DFT results

We ran PBEsol on HSE06 geometries on a zinc–zinc defect pair (ZnGa–ZnGa) in monoclinic GaInO4Zn in P2/m (Ga and Zn ordered in rows, charge +1, spin 3/2, about Cs symmetry, nucleus: In with 6 O at 2.15 to 2.23 Å, 6.59 Å from the atom with the most spin) (remark: a mean over unlike nuclei or directions; the isotropic part lacks core polarization) and found that its indium-115 isotropic HFC constant is -18.1 MHz and its anisotropic ¹¹⁵In hyperfine interaction constant b (A∥ = a + 2b) is 0.28 MHz.